DFT results

## AgCdAlS₃ (No. 8)
HSE06 hybrid DFT results
lowest optical phonon at the zone centre (negative if imaginary): 42.55 cm⁻¹

## InGaScP₃ (No. 186)
r2SCAN meta-GGA results
lowest optical phonon at the zone centre (negative if imaginary): 23.23 cm⁻¹

## Y₂CuSn (No. 123)
PET-OMAD-S (machine-learned potential) results
lowest optical phonon at the zone centre (negative if imaginary): 23.66 cm⁻¹

## YHfNO₂ (No. 24)
DFT (PBEsol) results
lowest optical phonon at the zone centre (negative if imaginary): 11.20 cm⁻¹
mean electronic relative permittivity: 5.936
long-wavelength refractive index (mean over directions): 2.436

## Ir₃Rh (No. 221)
DFT-LDA results
lowest optical phonon at the zone centre (negative if imaginary): 146.3 cm⁻¹

## Li₂YO₆I (No. 148)
r2SCAN meta-GGA results
lowest optical phonon at the zone centre (negative if imaginary): 161.9 cm⁻¹
mean electronic relative permittivity: 3.397
long-wavelength refractive index (mean over directions): 1.843
birefringence (extraordinary less ordinary index): 0.029

## Zr5Ru3 (P4/mmm), on the lattice of Ti5Ru3
DFT (PBEsol) results
lowest optical phonon at the zone centre (negative if imaginary): 87.33 cm⁻¹

## zirconium orthogermanate (No. 141), ε_biax = -1% in the (001) plane
r2SCAN meta-GGA results
lowest optical phonon at the zone centre (negative if imaginary): 93.30 cm⁻¹
mean lattice thermal conductivity at 300 K: 13.85 W/(m K)
lattice thermal conductivity across the c axis at 300 K: 13.32 W/(m K)
lattice thermal conductivity along the c axis at 300 K: 14.90 W/(m K)
mean lattice thermal conductivity at 300 K with a single isotope of each element: 14.06 W/(m K)